Calculations on Sn$_2$S$_3$Se in P3m1 with PBE+D3(BJ) yield an atomic volume of 23.3 Å³/atom.